Calculated properties

At the DFT-PBEsol level, a Ta-on-W substitution (site 1 of 2) in C2 Si1 W1 (space group P3m1, trigonal) (1 of 8 replaced) shows an a-axis length of 3.093 Å, a lattice parameter c of 11.10 Å, an average bond length at the dopant site (4 nearest neighbors) of 2.104 Å and a change in average atomic volume of 0.629 %.
According to DFT (LDA), hafnium titanate (space group I-4m2, tetragonal) (remark: doubtful) has an a-axis length of 3.850 Å and a lattice parameter c of 9.955 Å.
According to DFT-PBEsol, α-Zr (space group P63/mmc) has an a-axis length of 3.178 Å, a lattice parameter c of 5.116 Å, a ρ of 6.771 g/cm3, an average nearest-neighbor distance of 3.148 Å and a minimum nearest-neighbour distance of 3.148 Å. In the lab, it shows a = 3.231 Å (α, hP2) and a density of 6.506 g/cm³ (hexagonal, 293 K).
At the DFT (LDA) level, an Y-on-La substitution in Au1 La1 Sb2 (space group P4/nmm, tetragonal) (12.5% Y doping) shows an a-axis length of 4.387 Å, a lattice parameter c of 10.21 Å, an average bond length at the dopant site (12 nearest neighbors) of 3.269 Å and a change in average atomic volume of -0.994 %.